DFT results

Within HSE06, an interstitial Mn atom (Mn_i) in c-silicon (charge 0, spin 3/2, about C3v symmetry, nucleus: Si with 4 Si at 2.34 to 2.42 Å and 1 Mn at 2.43 Å, 2.43 Å from the atom with the most spin, mean of 3 alike) (remark: the isotropic part lacks core polarization) is found to have an isotropic HFCC of ²⁹Si of 24.6 MHz and an A_dip(²⁹Si) (A∥ = A_iso + 2A_dip) of 1.98 MHz.